DFT results

According to DD-r2SCAN, the N$_{\mathrm{O}}$–N$_{\mathrm{O}}$ pair in θ-Al$_2$O$_3$ (global-minimum configuration found for each charge state) (remark: not checked against measurements) has a lowest eigenvalue of the elastic dipole tensor in charge state +2, with the Fermi level at the VBM (positive for lattice expansion) of -1.0 eV, a middle eigenvalue of the elastic dipole tensor, charge state +2, E$_F$ at the valence band maximum (positive for lattice expansion) of 13.9 eV and a largest elastic dipole eigenvalue at charge +2, Fermi energy at the valence-band maximum (positive if the lattice expands) of 18.5 eV.
At the transition-state theory with Eckart tunneling on PW6B95-D3(BJ)//ωB97X-D3(BJ) level, the gas-phase oxidative addition Rh(EtCp) + CH3OH → RhH(CH3O)(EtCp) (remark: the same calculation in ωB97M-V missed its lab check on rates; needs a change of spin, so may be far slower; another path, which needs no crossing of spins, may set the rate; may be far slower at low pressure) shows a log10 k$_{HPL}$ (singlet pathway, T = 100 °C, k in cm³/molecule/s) of -16.6, a log10 k$_{HPL}$ (singlet pathway, T = 200 °C, k in cm³/molecule/s) of -16.5, a log10 k$_{HPL}$ (singlet pathway, T = 300 °C, k in cm³/molecule/s) of -16.4 and a log10 k$_{HPL}$ (singlet pathway, T = 400 °C, k in cm³/molecule/s) of -16.2.
According to r2SCAN with HSE06 band edges, Re$_{\mathrm{Mg}}$ in orthorhombic MgZnO$_2$ (space group No. 26) (atomically ordered alloy) (remark: an unsure finite-size correction; such peaks were too low in GaN) has a peak photon energy emitted if hole capture by the +2 charge state is radiative of 1.04 eV.
According to PBE0-D3(BJ)//ωB97X-D3(BJ), the product complex of the gas-phase ligand exchange Rh(hfac)(CO)2 + BH3 → RhH(CO)2 + BH2OC(CF3)(CHC(CF3)(O)) (singlet; hfac: hexafluoroacetylacetonate) (remark: not checked against measurements) has a 298 K enthalpy referenced to the isolated reactants of -85.3 kJ/mol.